| formula | space group | case | theory | result |
|---|---|---|---|---|
| MgRhSb | F-43m, cubic | (100) face | r2SCAN+rVV10 | surface energy σ 1.41 J m⁻² |
| Co4Mn9O26 | C2/c | - | r2SCAN+U+rVV10 | average volume per atom 10.7 Å^3/atom |
| K2LaSb3O10 | Pnn2, orthorhombic | - | DFT (r2SCAN) | average volume per atom 14.0 Å^3/atom |
| Hg3SeS2 | Cc, monoclinic | - | hybrid DFT (HSE06) | calculated smallest direct gap 0.17 eV |